Simulation summary

crystal & symmetry & system & method & result \\
\hline
mercuric chloride (HgCl$_{2}$) & R$\bar{3}$m, No. 166 & constrained to the CdCl$_{2}$ lattice & rev-vdW-DF2 & elastic constant C33 31.85 GPa; elastic constant C44 5.57 GPa; Poisson's ratio (Hill average) 0.378 \\
MgCoCu$_{2}$B & P4/mmm, No. 123 & - & r²SCAN & elastic constant C33 347.7 GPa; elastic constant C44 35.51 GPa; Poisson's ratio (Hill average) 0.325; longitudinal speed of sound in a polycrystal 5.949 km/s; transverse speed of sound in a polycrystal 3.031 km/s; elastic Debye temperature 443.9 K \\
CaIr$_{2}$Sn$_{7}$ & I4/mmm, No. 139 & - & GGA-PBEsol & elastic constant C33 109.8 GPa; elastic constant C44 22.43 GPa; Poisson's ratio (Hill average) 0.353; longitudinal speed of sound in a polycrystal 3.619 km/s; transverse speed of sound in a polycrystal 1.726 km/s; elastic Debye temperature 203.3 K \\
TiPt$_{7}$ & P$\bar{6}$m2, No. 187 & - & GGA-PBEsol & elastic constant C33 399.2 GPa; elastic constant C44 49.14 GPa; Poisson's ratio (Hill average) 0.374; longitudinal speed of sound in a polycrystal 4.372 km/s; transverse speed of sound in a polycrystal 1.961 km/s; elastic Debye temperature 267.1 K \\
Ti$_{3}$C$_{2}$ & P$\bar{3}$m1, No. 164 & - & r²SCAN & elastic constant C33 260.4 GPa; elastic constant C44 27.89 GPa; Poisson's ratio (Hill average) 0.334; longitudinal speed of sound in a polycrystal 7.294 km/s; transverse speed of sound in a polycrystal 3.639 km/s; elastic Debye temperature 530.0 K \\
RuCu3Al4 & P4/mmm & - & r²SCAN & elastic constant C33 190.3 GPa; elastic constant C44 114.2 GPa; Poisson's ratio (Hill average) 0.322; longitudinal speed of sound in a polycrystal 6.118 km/s; transverse speed of sound in a polycrystal 3.134 km/s; elastic Debye temperature 444.8 K \\
ordered Rb$_{0.5}$K$_{2.5}$P & P3m1, No. 156 & - & GGA-PBEsol & elastic constant C33 33.99 GPa; elastic constant C44 5.59 GPa; Poisson's ratio (Hill average) 0.305; longitudinal speed of sound in a polycrystal 3.471 km/s; transverse speed of sound in a polycrystal 1.840 km/s; elastic Debye temperature 187.7 K \\
Sc$_{4}$Ni$_{3}$In & R$\bar{3}$m, No. 166 & constrained to the Sc$_{4}$Pd$_{3}$In lattice & HSE & elastic constant C33 111.0 GPa; elastic constant C44 34.23 GPa; Poisson's ratio (Hill average) 0.344; longitudinal speed of sound in a polycrystal 4.305 km/s; transverse speed of sound in a polycrystal 2.097 km/s; elastic Debye temperature 262.4 K \\
InAlPSb & P3m1, No. 156 & - & GGA-PBEsol & elastic constant C33 119.0 GPa; elastic constant C44 21.55 GPa; Poisson's ratio (Hill average) 0.302; Vickers hardness (empirical estimate) 3.870 GPa; longitudinal speed of sound in a polycrystal 4.459 km/s; transverse speed of sound in a polycrystal 2.376 km/s \\
KNbS$_{2}$ & P$\bar{6}$m2, No. 187 & - & HSE & elastic constant C33 168.2 GPa; elastic constant C44 42.56 GPa; Poisson's ratio (Hill average) 0.237; longitudinal speed of sound in a polycrystal 5.950 km/s; transverse speed of sound in a polycrystal 3.492 km/s; elastic Debye temperature 425.6 K \\
ScPd$_{5}$As & P4/mmm, No. 123 & - & HSE & elastic constant C33 236.5 GPa; elastic constant C44 65.68 GPa; Poisson's ratio (Hill average) 0.334; longitudinal speed of sound in a polycrystal 4.941 km/s; transverse speed of sound in a polycrystal 2.467 km/s; elastic Debye temperature 327.4 K \\
BaAuZn2Si & I4mm & - & GGA-PBEsol & elastic constant C33 105.7 GPa; elastic constant C44 43.41 GPa; Poisson's ratio (Hill average) 0.298; longitudinal speed of sound in a polycrystal 3.877 km/s; transverse speed of sound in a polycrystal 2.081 km/s; elastic Debye temperature 251.9 K \\
Au$_{5}$Cu$_{3}$ & P4/mmm, No. 123 & - & GGA-PBEsol & elastic constant C33 182.0 GPa; elastic constant C44 57.29 GPa; Poisson's ratio (Hill average) 0.402; longitudinal speed of sound in a polycrystal 3.666 km/s; transverse speed of sound in a polycrystal 1.483 km/s; elastic Debye temperature 203.1 K \\
HfZrIr$_{2}$Co$_{2}$Cd$_{2}$ & P$\bar{4}$m2, No. 115 & - & GGA-PBEsol & elastic constant C33 232.8 GPa; elastic constant C44 96.85 GPa; Poisson's ratio (Hill average) 0.354; longitudinal speed of sound in a polycrystal 4.549 km/s; transverse speed of sound in a polycrystal 2.162 km/s; elastic Debye temperature 289.6 K \\
Ga$_{2}$Al$_{4}$As$_{3}$Sb$_{3}$ & P3m1, No. 156 & - & r²SCAN & elastic constant C33 130.8 GPa; elastic constant C44 32.75 GPa; Poisson's ratio (Hill average) 0.250; Vickers hardness (empirical estimate) 5.603 GPa; longitudinal speed of sound in a polycrystal 5.012 km/s; transverse speed of sound in a polycrystal 2.892 km/s \\
KLaO2 & P63/mmc & at 10 GPa & PBEsol+D3(BJ) & elastic constant C33 149.4 GPa; elastic constant C44 45.19 GPa; Poisson's ratio (Hill average) 0.319; longitudinal speed of sound in a polycrystal 5.933 km/s; transverse speed of sound in a polycrystal 3.059 km/s; elastic Debye temperature 405.7 K \\
Ca$_{2}$PdGa$_{3}$Al$_{4}$ & P$\bar{4}$m2, No. 115 & - & r²SCAN & elastic constant C33 138.0 GPa; elastic constant C44 32.00 GPa; Poisson's ratio (Hill average) 0.302; longitudinal speed of sound in a polycrystal 5.200 km/s; transverse speed of sound in a polycrystal 2.771 km/s; elastic Debye temperature 342.7 K \\
Cd$_{2}$HgTe$_{3}$ & P3m1, No. 156 & - & r²SCAN & elastic constant C33 66.65 GPa; elastic constant C44 12.07 GPa; Poisson's ratio (Hill average) 0.345; longitudinal speed of sound in a polycrystal 3.056 km/s; transverse speed of sound in a polycrystal 1.486 km/s; elastic Debye temperature 151.5 K \\
HfVSb & I4/mmm & - & r²SCAN & elastic constant C33 254.2 GPa; elastic constant C44 37.13 GPa; Poisson's ratio (Hill average) 0.338; longitudinal speed of sound in a polycrystal 4.389 km/s; transverse speed of sound in a polycrystal 2.171 km/s; elastic Debye temperature 271.0 K \\
CaIr$_{2}$Al$_{7}$ & I4/mmm, No. 139 & - & r²SCAN & elastic constant C33 151.8 GPa; elastic constant C44 59.98 GPa; Poisson's ratio (Hill average) 0.272; longitudinal speed of sound in a polycrystal 5.471 km/s; transverse speed of sound in a polycrystal 3.063 km/s; elastic Debye temperature 388.5 K \\
Zr$_{2}$CoNiSi$_{2}$ & R$\bar{3}$m, No. 166 & - & GGA-PBEsol & elastic constant C33 176.8 GPa; elastic constant C44 62.07 GPa; Poisson's ratio (Hill average) 0.365; longitudinal speed of sound in a polycrystal 5.824 km/s; transverse speed of sound in a polycrystal 2.687 km/s; elastic Debye temperature 354.9 K \\
SrAu$_{3}$Pb & P4/nmm, No. 129 & - & GGA-PBEsol & elastic constant C33 122.7 GPa; elastic constant C44 14.40 GPa; Poisson's ratio (Hill average) 0.414 \\
Sb6MoO12 & R-3 & - & HSE & elastic constant C33 70.96 GPa; elastic constant C44 10.63 GPa; Poisson's ratio (Hill average) 0.196; longitudinal speed of sound in a polycrystal 2.231 km/s; transverse speed of sound in a polycrystal 1.372 km/s; elastic Debye temperature 174.6 K \\
BaMgAl$_{3}$ & I$\bar{4}$m2, No. 119 & - & GGA-PBEsol & elastic constant C33 86.99 GPa; elastic constant C44 46.28 GPa; Poisson's ratio (Hill average) 0.212; longitudinal speed of sound in a polycrystal 5.355 km/s; transverse speed of sound in a polycrystal 3.235 km/s; elastic Debye temperature 367.0 K \\